With HSE06@PBE, we obtain for the In<sub>4</sub>GaP<sub>4</sub>As (010) surface in Cm, monoclinic (slab thickness = 4.1 Å) an ionisation energy of 5.77 eV.